First-principles data

Task: estimate the DFT (LDA) result for LaAgAu3In (R3m) (remark: doubtful: it includes the strain energy of another functional's geometry).
Answer: mixing enthalpy with respect to F-43m LaAg4In and F-43m LaAu4In -20.91 meV per atom